| Compound | Symmetry | Functional | Result |
|---|---|---|---|
| C15H13ClN4O | P-1 | r²SCAN+rVV10 | ⟨V_Bader⟩(C) 9.9 Å³; ⟨V_Bader⟩(H) 6.2 Å³; ⟨V_Bader⟩(O) 17.6 Å³; ⟨V_Bader⟩(N) 13.1 Å³; ⟨V_Bader⟩(Cl) 29.9 Å³ |
| GdSb3O9 | P21/m | r²SCAN | ⟨V_Bader⟩(Gd) 14.1 Å³; ⟨V_Bader⟩(Sb) 9.0 Å³; ⟨V_Bader⟩(O) 13.3 Å³ |
| Sc5GaGe2 | I4/mcm | r²SCAN | ⟨V_Bader⟩(Sc) 13.6 Å³; ⟨V_Bader⟩(Ga) 36.6 Å³; ⟨V_Bader⟩(Ge) 28.7 Å³ |
| TaNb2C2 | R-3m | r²SCAN | ⟨V_Bader⟩(Ta) 10.9 Å³; ⟨V_Bader⟩(Nb) 15.4 Å³; ⟨V_Bader⟩(C) 11.3 Å³ |
| lanthanum magnesium tin silicide LaMg2SnSi | I4mm | r²SCAN | ⟨V_Bader⟩(La) 25.6 Å³; ⟨V_Bader⟩(Mg) 7.3 Å³; ⟨V_Bader⟩(Sn) 42.5 Å³; ⟨V_Bader⟩(Si) 38.0 Å³ |
| intermetallic BaAu2Zn2 | P4/nmm | r²SCAN | ⟨V_Bader⟩(Ba) 25.8 Å³; ⟨V_Bader⟩(Au) 27.6 Å³; ⟨V_Bader⟩(Zn) 16.2 Å³ |
| AuNb2Te4 | P3m1 | r²SCAN+rVV10 | ⟨V_Bader⟩(Au) 25.4 Å³; ⟨V_Bader⟩(Nb) 16.2 Å³; ⟨V_Bader⟩(Te) 30.9 Å³ |
| FePO4 | Pc | r²SCAN+U | ⟨V_Bader⟩(Fe) 9.9 Å³; ⟨V_Bader⟩(P) 2.8 Å³; ⟨V_Bader⟩(O) 18.8 Å³ |
| hafnium zirconium titanium nitride Hf3Zr3TiN8 | R-3m | r²SCAN | ⟨V_Bader⟩(Hf) 10.8 Å³; ⟨V_Bader⟩(Zr) 11.3 Å³; ⟨V_Bader⟩(Ti) 7.4 Å³; ⟨V_Bader⟩(N) 13.4 Å³ |
| intermetallic NiRhPt2 | Cmmm | r²SCAN | ⟨V_Bader⟩(Ni) 10.2 Å³; ⟨V_Bader⟩(Rh) 13.5 Å³; ⟨V_Bader⟩(Pt) 16.1 Å³ |
| hafnium cobalt boride Hf2Co12B7 | P-6 | r²SCAN | ⟨V_Bader⟩(Hf) 11.4 Å³; ⟨V_Bader⟩(Co) 9.8 Å³; ⟨V_Bader⟩(B) 7.9 Å³ |
| actinium uranium sulfide Ac3US7 | Cmcm | r²SCAN+rVV10 | ⟨V_Bader⟩(Ac) 24.8 Å³; ⟨V_Bader⟩(U) 18.6 Å³; ⟨V_Bader⟩(S) 32.1 Å³ |